## Mn2Fe3 in C2/c
r2SCAN results
maximum magnetic moment on an individual atom: 3.61 μB
magnetisation μ0M: 2.78 T
Fermi-level spin polarization magnitude: 47 %
energy of the lowest non-ferromagnetic order relative to the ferromagnetic state: 44 meV per magnetic atom